Calculated properties

gas-phase dissociative ionization e⁻ + SbMe2(tBu) → SbMe(tBu)⁺ + CH3 + 2 e⁻ | B2GP-PLYP-D3(BJ)//ωB97X-D3(BJ) (remark: not checked against measurements) | Eth (thermochemical, 0 K) 9.64 eV
gas-phase ion-pair formation e⁻ + Zr(MeCp)Me → ZrMe⁺ + MeCp⁻ + e⁻ | CCSD(T)//ωB97X-D3(BJ) (remark: not checked against measurements) | Eth (thermochemical, 0 K) 9.20 eV
gas-phase dissociative ionization e⁻ + La(SiMe3)Cl2 → LaCl2⁺ + SiMe3 + 2 e⁻ | CCSD(T)//ωB97X-D3(BJ) (remark: not checked against measurements) | Eth (thermochemical, 0 K) 8.32 eV
gas-phase dissociative ionization e⁻ + Co(acac)(C4H6) → Co(acac) + 1,3-C4H6⁺ + 2 e⁻, acac: acetylacetonato, ligand: butadiene | r2SCAN-D4//ωB97X-D3(BJ) (remark: not checked against measurements) | Eth (thermochemical, 0 K) 11.04 eV
the gas-phase dissociative electron attachment e⁻ + SnCl2(OiPr) → SnCl2⁻ + OiPr | CCSD(T)//ωB97X-D3(BJ) (remark: not checked against measurements) | Eth (thermochemical, 0 K) -0.10 eV
the gas-phase dissociative ionization e⁻ + Ni(allyl)(hfac) → Ni(allyl)⁺ + hfac + 2 e⁻, hfac: hexafluoroacetylacetonato | r2SCAN-D4//ωB97X-D3(BJ) (remark: not checked against measurements) | Eth (thermochemical, 0 K) 11.94 eV
gas-phase dissociative ionization GeCl3(hfac) + e⁻ → GeCl3 + hfac⁺ (rearranged) + 2 e⁻, hfac: hexafluoroacetylacetonato | r2SCAN-D4//ωB97X-D3(BJ) (remark: not checked against measurements) | Eth (thermochemical, 0 K) 12.79 eV
gas-phase dissociative electron attachment e⁻ + YCp2(SH) → YCp2⁻ + SH | r2SCAN-D4//ωB97X-D3(BJ) (remark: not checked against measurements) | Eth (thermochemical, 0 K) 3.73 eV
gas-phase dissociative ionization e⁻ + P(iPr)3 → P(iPr)2⁺ + iPr + 2 e⁻ | PBE0-D3(BJ)//ωB97X-D3(BJ) (remark: not checked against measurements) | Eth (thermochemical, 0 K) 9.71 eV
gas-phase dissociative electron attachment e⁻ + Sn(nBu)Cl2 → SnCl2 + nBu⁻ | CCSD(T)//ωB97X-D3(BJ) (remark: not checked against measurements) | Eth (thermochemical, 0 K) 0.89 eV
gas-phase dissociative electron attachment e⁻ + Y(NH2)(NEtMe)2 → Y(NEtMe)2⁻ + NH2 | r2SCAN-D4//ωB97X-D3(BJ) (remark: not checked against measurements) | Eth (thermochemical, 0 K) 3.41 eV
gas-phase dissociative ionization e⁻ + Bi(NMe2)3 → Bi(NMe2)2⁺ + NMe2 + 2 e⁻ | CCSD(T)//ωB97X-D3(BJ) (remark: not checked against measurements) | Eth (thermochemical, 0 K) 8.06 eV